First-principles data

| Compound | System | Method | Remark | Infrared intensity (per cell, field normal to the surface) [km/mol] |
|---|---|---|---|---|
| α-cristobalite SiO$_{2}$(101) surface with 4.9 single silanol groups per nm² | band of the Si-Cl stretch of Cl bonded to Si (one mode per cell) at the reacting site after the step O-SiMe3* + SiH2Cl2 → O-SiH2Cl* + SiMe3Cl (earlier: SiMe3(NMe2) binds at O-H and loses NMe2 as HNMe2), cell area 1.6 nm² | r2SCAN+rVV10 | not checked against measurements; the product may have lower forms | 4.3 |